| formula | space group | case | method | remark | result |
|---|---|---|---|---|---|
| ScInTe3 | Cmc21, no. 36 | - | ensemble Monte Carlo (on r2SCAN's valleys corrected by HSE06) | with couplings borrowed from higher states, still rising where the simulation ends | maximum electron drift velocity 0.769 10⁷ cm/s |
| AgCdGaTe3 | Cc | bands: hse06, direction: fastest, kelvin: 300, field: 100, length: 50 | ensemble Monte Carlo (on r2SCAN's valleys corrected by HSE06) | - | maximum electron drift velocity 1.41 10⁷ cm/s; electron velocity roll-off from the peak field E_p to 2E_p 34 %; drift velocity of electrons in an electric field of 100 kV/cm 0.40 10⁷ cm/s; electron v_avg from x = 0 to 50 nm under an applied field of 100 kV/cm 4.46 10⁷ cm/s |
| Zn2SiO5 | Imm2, no. 44 | - | ensemble Monte Carlo (on r2SCAN's valleys corrected by HSE06) | still rising where the simulation ends | maximum electron drift velocity 1.79 10⁷ cm/s |
| wurtzite-stannite Cu2MgSiSe4 | - | - | ensemble Monte Carlo (on r2SCAN's valleys corrected by HSE06) | - | maximum electron drift velocity 1.38 10⁷ cm/s; electron v_avg from x = 0 to 50 nm under an applied field of 100 kV/cm 2.19 10⁷ cm/s; drift velocity of electrons in an electric field of 100 kV/cm 0.83 10⁷ cm/s |